DFT results

* CsNaPdC2 (cesium sodium palladium carbide) (space group No. 25): r2SCAN meta-GGA net spin moment 0.0 μB/atom
* CsLiMoO4 (cesium lithium molybdenum oxide) (space group No. 146): r2SCAN+rVV10 net spin moment 0.0 μB/atom
* intermetallic CuHg (space group No. 221): r2SCAN meta-GGA net spin moment 0.0 μB/atom
* B11 ZrAg (space group No. 129): r2SCAN meta-GGA net spin moment 0.0 μB/atom
* HfZr3 (space group Pm-3m): r2SCAN meta-GGA net spin moment 0.0 μB/atom
* NaPbLaCl6 (space group P-6): r2SCAN+rVV10 net spin moment 0.0 μB/atom
* Dy2Cu2As (dysprosium copper arsenide) (space group No. 194): r2SCAN meta-GGA (remark: 4f moments left out) net spin moment 0.0 μB/atom
* LaOsH6 (lanthanum osmium hydride) (space group No. 166): r2SCAN meta-GGA net spin moment 0.1 μB/atom
* K3BiOSe3 (space group No. 160): r2SCAN meta-GGA net spin moment 0.0 μB/atom
* Th3RhAl3Si2 (thorium rhodium aluminum silicide) (space group No. 189): r2SCAN meta-GGA net spin moment 0.0 μB/atom
* Cs2Pd3Si3 (cesium palladium silicide) (space group No. 189): DFT (PBEsol) net spin moment 0.0 μB/atom
* CoBeAl (space group I4mm): r2SCAN meta-GGA (remark: the magnetic order is undecided) net spin moment 0.1 μB/atom
* RbCaAs (rubidium calcium arsenide) (space group No. 129): r2SCAN meta-GGA net spin moment 0.0 μB/atom
* K3NaAu2P2 (potassium sodium gold phosphide) (space group No. 6): r2SCAN+rVV10 net spin moment 0.0 μB/atom
* Li8N2Te (space group No. 109): HSE06 hybrid DFT net spin moment 0.0 μB/atom
* CuN3 (space group Cmcm): r2SCAN meta-GGA net spin moment 0.0 μB/atom